Calculated properties

Crystal	Space group	System	Theory	Remark	Result
LaCuIrGe2	I-4m2	Rh substituting for Ir, 1 in 5	r2SCAN+rVV10	-	DOS within ~0.4 eV of EF 0.604 states/eV per atom
Co3Ni2Cu3	R3m	-	N12	-	DOS within ~0.4 eV of EF 0.997 states/eV per atom; DOS spin polarization near EF -46.23 %; maximum atom-resolved spin moment 1.567 μ_B
Pd3Au2In2Sn	R3m	-	HSE12s	-	DOS within ~0.4 eV of EF 0.297 states/eV per atom
L12 TiPt3	Pm-3m	-	LDA (VWN)	-	DOS within ~0.4 eV of EF 0.811 states/eV per atom
TiMnCo4	F-43m	point defect V(Ti)^0, 24-atom supercell	DFT-PBEsol	-	DOS within ~0.4 eV of EF 1.185 states/eV per atom; DOS spin polarization near EF -35.40 %; total spin magnetic moment of the cell 34.09 μ_B; maximum atom-resolved spin moment 3.413 μ_B
gamma-Nb4N3	-	point defect Na(Nb) (5-fold site), site fraction 1/20	r2SCAN+rVV10	-	DOS within ~0.4 eV of EF 0.395 states/eV per atom
Sb3Se4	-	two-dimensional (2D) nanosheet	DFT-r2SCAN	doubtful	DOS within ~0.4 eV of EF 0.370 states/eV per atom
half-Heusler TiNiSb	-	point defect Sn(Sb), site fraction 1/8	DFT-PBEsol	-	DOS within ~0.4 eV of EF 1.206 states/eV per atom
Y2NiZn	Fm-3m	point defect Pt(Ni), site fraction 1/8	TM	-	DOS within ~0.4 eV of EF 0.713 states/eV per atom
Hf2Ni12P7	P-6	point defect Ti(Hf) (15-fold site), site fraction 1/4	DFT-HSE06	-	DOS within ~0.4 eV of EF 0.267 states/eV per atom
BaMg4In8	C2/m	neutral Mg interstitial, 26-atom cell	DFT-r2SCAN	doubtful	DOS within ~0.4 eV of EF 0.363 states/eV per atom
Mg3IrCu2	P-3m1	Ni substituting for Cu (site 3 of 3), 1 in 12	DFT-HSE06	-	DOS within ~0.4 eV of EF 0.289 states/eV per atom